Calculated properties

According to LDA, a neutral W-on-Mo antisite defect (WMo) (site 1 of 2) in ordered W0.25Mo0.75N in P-3m1, no. 164 (32-site supercell) has an average DOS within approximately ±0.4 eV of the Fermi level of 0.400 states/eV per atom.